MACE-MPA-0 (machine-learned potential) run on YSn (space group P21/m) finished: volume = 27.7 Å³ per atom
DFT-r2SCAN run on LaCoPO, (100) film, approximately 10 Å thick, with Lu on the outermost La sites finished: work function = 4.30 eV
DFT-PBEsol run on In2Ga5P2As5 (space group #44), neutral arsenic vacancy defect (VAs) (site 3 of 5), 28-atom supercell, elemental reference states finished: formation energy = 2.46 eV
DFT-r2SCAN run on IrNi2 (space group #139) finished: density of states within about 0.4 eV of the Fermi level = 1.573 states/eV per atom
r2SCAN+D3(BJ) run on HfTaS3Se (space group #6), sheet, number of layers: 2 finished: density of states within about 0.2 eV of the Fermi level = 0.374 states/eV per atom
HSE06+D3(BJ) run on HfS3 (space group #11) finished: volume = 19.3 Å³ per atom
DFT-PBEsol run on LaYFe2CGe2 (space group #8) finished: bulk modulus = 112 GPa
r2SCAN+rVV10 run on GeSeTe (space group #11), sheet, 1L nanosheet finished: formation energy = 0.03 eV per atom
DFT-PBEsol run on CdHg3STe3 (space group #38) finished: lattice constant a = 4.489 Å, lattice constant b = 8.990 Å, lattice constant c = 12.71 Å, density = 7.309 g/cm³, mean distance to the nearest neighbour = 2.686 Å, mean distance from Hg to its 4 nearest neighbours = 2.763 Å
SOGGA run on Pd5SnTe2, neutral palladium vacancy defect (VPd) (10-fold site) in a sheet, 32-site supercell finished: density of states within about 0.4 eV of the Fermi level = 0.462 states/eV per atom
SG4 run on Ti2Ag (space group I4/mmm), Li substituting for Ag, 1 in 9 finished: density of states within about 0.4 eV of the Fermi level = 0.846 states/eV per atom
r2SCAN+SOC run on Ti6ZnBi (space group #200), neutral zinc-on-bismuth antisite defect (ZnBi), 32-atom supercell, elemental reference states finished: formation energy = -0.16 eV
DFT-PBEsol run on CoPdNi2 (space group P-6m2), Fe substituting for Pd, 1 in 9 (remark: doubtful) finished: net spin moment of the cell = 32.93 μB
r2SCAN+SOC run on Zr2PtPdAl2 (space group #187), substitutional silver impurity at the palladium site (AgPd), substitution level 1/6 (remark: doubtful: the cells may differ in a second way, such as a distortion that only some of them made, so their differences needn't come from the stated change) finished: density of states within about 0.4 eV of the Fermi level = 0.645 states/eV per atom
r2SCAN+SOC run on Pt8PdAl2(001) surface (space group #12), 11.9 Å thin film (remark: doubtful: it includes the strain energy of another functional's geometry) finished: surface energy = 1.95 J/m²
r2SCAN+rVV10 run on Fe7Pt (space group #229), neutral iron vacancy defect (VFe) (next to 8 Fe), in the platinum-rich limit, using a cell of 32 atoms (remark: doubtful: it includes the strain energy of another functional's geometry) finished: formation energy = 1.88 eV
DFT-r2SCAN run on Ta6Al7, (10-11) film, approximately 13 Å thick, with Ga on the outermost Al sites finished: density of states within about 0.2 eV of the Fermi level = 0.573 states/eV per atom
DFT-PBEsol run on NiCuSn4 (space group #123), substitutional cadmium impurity at the tin site (CdSn), substitution level 1/16 finished: substitution energy = -0.11 eV
DFT (LDA) run on HfRhSi, (100) film, approximately 13 Å thick, with Nb on the outermost Hf sites finished: density of states within about 0.2 eV of the Fermi level = 0.737 states/eV per atom, spin polarisation near the Fermi level = 0.16 %, largest spin moment on one atom = 0.056 μB
DFT-r2SCAN run on MnRh2Sb (space group #139), substitutional iron impurity at the manganese site (FeMn), substitution level 1/8 finished: density of states within about 0.4 eV of the Fermi level = 0.374 states/eV per atom, spin polarisation near the Fermi level = 7.12 %, net spin moment of the cell = 35.24 μB, largest spin moment on one atom = 4.057 μB
DFT-r2SCAN run on GaAl7N8 (space group Fmm2), neutral Al vacancy (site 2 of 4), 48-atom cell, from the pure elements finished: formation energy = 8.47 eV
DFT-r2SCAN run on Au12CuIn3 (space group P4/mmm), neutral Au vacancy (site 2 of 5), 32-atom cell finished: density of states within about 0.4 eV of the Fermi level = 0.317 states/eV per atom
DFT-r2SCAN run on BaAu2Bi4 (space group #136), substitutional magnesium impurity at the bismuth site (MgBi), 12.5% Mg-doped finished: density of states within about 0.4 eV of the Fermi level = 0.406 states/eV per atom
DFT-PBEsol run on NaLiMnBr2Cl2 (space group #6) finished: bulk modulus = 20 GPa
SevenNet-0 (machine-learned potential) run on Pb2CdSeTe2 (space group P-3m1), Bi substituting for Te, 1 in 8 finished: substitution energy = 0.98 eV
DFT-r2SCAN run on Hf2Ge (space group #140), substitutional beryllium impurity at the germanium site (BeGe), substitution level 1/8 finished: density of states within about 0.4 eV of the Fermi level = 0.543 states/eV per atom
HISS run on Fe3O4 (space group #63), substitutional phosphorus impurity at the oxygen site (PO) (site 2 of 3), substitution level 1/24 finished: net spin moment of the cell = 7 μB, largest spin moment on one atom = 4.169 μB
DFT (LDA) run on Cd4S3Se (space group #6), neutral sulfur vacancy defect (VS) (site 3 of 3), 32-site supercell finished: calculated widest gap near the Fermi level = 1.347 eV, calculated gap between filled and empty levels = 1.347 eV
DFT-PBEsol run on Ru2CoNiAl4(100) surface (space group #139), 4.2 Å thin film finished: work function = 4.84 eV
LDA+SOC run on InAlSe3 (space group #160), sheet, 1L nanosheet finished: calculated smallest direct gap = 0.678 eV
DFT-r2SCAN run on CeNi2Si2 (space group #139) finished: density of states within about 0.2 eV of the Fermi level = 1.008 states/eV per atom
rVV10 run on MnNiSTe (space group #160), sheet, 1L nanosheet finished: density of states within about 0.2 eV of the Fermi level = 0.557 states/eV per atom, spin polarisation near the Fermi level = 55.35 %, largest spin moment on one atom = 3.506 μB